With r2SCAN+D3(BJ), we obtain for TiPt3S8 in P-3m1 a calculated widest gap near the Fermi level of 0.242 eV and a calculated gap between filled and empty levels of 0.242 eV.
With GAM, we obtain for a neutral Ga interstitial in Pt3GaO8 in R-3m (24-atom cell) a density of states within about 0.4 eV of the Fermi level of 0.344 states/eV per atom.
Calculations on ZrHf2Ta2Co in I-4m2 with DFT-PBEsol yield an energy of formation of -0.01 eV per atom.
With DFT-PBEsol, we obtain for Na2Fe2OSe2 in I4/mmm (remark: without LO-TO splitting) a top optical phonon of 460 cm⁻¹.
Calculations on the (110) surface of NbCoCuIn in F-43m (10.8 Å film) with SCAN+rVV10 (remark: doubtful: it includes the strain energy of another functional's geometry) yield a surface energy of 2.05 J/m².
With r2SCAN+rVV10, we obtain for the Cl(O) defect (2-fold site) in NaCdVO4 in Cmcm (1 in 16) (remark: doubtful: differences from other cells or methods may come from unequal k-meshes, smearings or other settings) a largest spin moment on one atom of 0.705 μB.
With MACE-MPA-0 (machine-learned potential), we obtain for Ag6AsPO6 in R3 a shear modulus (Hill average) of 16.53 GPa, a Young's modulus (Hill average) of 45.85 GPa, a highest zone-centre vibration of the computed cell of 783.5 cm⁻¹, an energy of mixing from Ag3AsO3 and Ag3PO3 in the R3c structure of 1.539 meV/atom, a Poisson's ratio (Hill average) of 0.387 and a longitudinal speed of sound in a polycrystal of 3.577 km/s.
Calculations on a (100)-oriented ZnTe surface in P42/mnm (14.8 Å film) with vdW-DF2 yield an electron affinity of 4.22 eV. Measurements on ZnTe (F-43m) find an electron affinity of 3.5 eV (approximate value).